Nb6MnSn (Pm-3) was studied in r²SCAN, where its ε2^inter(3 eV) equals 16 and its ε2^inter(5 eV) equals 10.

Within r²SCAN, CoNiAs4 (P2/m) is found to have an ε2^inter(0.5 eV) of 8.6, an ε2^inter(0.75 eV) of 13, an ε2^inter(1 eV) of 13, an ε2^inter(1.25 eV) of 23, an ε2^inter(1.5 eV) of 22 and an ε2^inter(2 eV) of 24.

Within r²SCAN, Th₂Re₂Si₂C (C2/m) is found to have an ε2^inter(3 eV) of 18 and an ε2^inter(5 eV) of 11.

Within r²SCAN, Pb₂P₃O₁₀ (Cm) is found to have an ε2^inter(0.5 eV) of 2.4, an ε2^inter(0.75 eV) of 3.2, an ε2^inter(1 eV) of 2.9, an ε2^inter(1.25 eV) of 1.0, an ε2^inter(1.5 eV) of 0.55 and an ε2^inter(2 eV) of 0.93.

Y₂Ni₂Sn (Immm) was studied in r²SCAN, where its ε2^inter(0.5 eV) equals 42, its ε2^inter(0.75 eV) equals 33, its ε2^inter(1 eV) equals 34, its ε2^inter(1.25 eV) equals 29, its ε2^inter(1.5 eV) equals 23 and its ε2^inter(2 eV) equals 19.

Within r²SCAN, PtSbS (Pca2₁) is found to have an ε2^inter(0.5 eV) of 43, an ε2^inter(0.75 eV) of 16, an ε2^inter(1 eV) of 12, an ε2^inter(1.25 eV) of 15, an ε2^inter(1.5 eV) of 14 and an ε2^inter(2 eV) of 18.

Ca2MgAu2In3 (Cm) was studied in r²SCAN, where its ε2^inter(3 eV) equals 14 and its ε2^inter(5 eV) equals 3.7.

Within r²SCAN, Hf₄BC₂ (Cmcm) is found to have an ε2^inter(0.5 eV) of 51, an ε2^inter(0.75 eV) of 36, an ε2^inter(1 eV) of 22, an ε2^inter(1.25 eV) of 17, an ε2^inter(1.5 eV) of 14 and an ε2^inter(2 eV) of 17.

Within r²SCAN, Sc5GeTe4 (I4/m) is found to have an ε2^inter(3 eV) of 9.0 and an ε2^inter(5 eV) of 8.5.

Zn₃InGa₂ (C2/m) was studied in r²SCAN, where its ε2^inter(0.5 eV) equals 174, its ε2^inter(0.75 eV) equals 111, its ε2^inter(1 eV) equals 75, its ε2^inter(1.25 eV) equals 60, its ε2^inter(1.5 eV) equals 47 and its ε2^inter(2 eV) equals 29.

Within r²SCAN, Ti₂Mn₃Al (P6₃/mmc) is found to have an ε2^inter(0.5 eV) of 58, an ε2^inter(0.75 eV) of 49, an ε2^inter(1 eV) of 40, an ε2^inter(1.25 eV) of 36, an ε2^inter(1.5 eV) of 33 and an ε2^inter(2 eV) of 25.

TiTa2V2B6 (Cmmm) was studied in r²SCAN, where its ε2^inter(3 eV) equals 17 and its ε2^inter(5 eV) equals 11.

Within r²SCAN, CaLaRhCu (Amm2) is found to have an ε2^inter(3 eV) of 13 and an ε2^inter(5 eV) of 5.2.

ScAu₂Sb (P4/mmm) was studied in r²SCAN, where its ε2^inter(0.5 eV) equals 58, its ε2^inter(0.75 eV) equals 45, its ε2^inter(1 eV) equals 44, its ε2^inter(1.25 eV) equals 30, its ε2^inter(1.5 eV) equals 25 and its ε2^inter(2 eV) equals 18.

Within r²SCAN, Sc₄Pd₅Pt (C2/m) is found to have an ε2^inter(3 eV) of 9.4 and an ε2^inter(5 eV) of 13.

Nb₆MoSn (Pm-3) was studied in r²SCAN, where its ε2^inter(0.5 eV) equals 100, its ε2^inter(0.75 eV) equals 86, its ε2^inter(1 eV) equals 79, its ε2^inter(1.25 eV) equals 61, its ε2^inter(1.5 eV) equals 45 and its ε2^inter(2 eV) equals 29.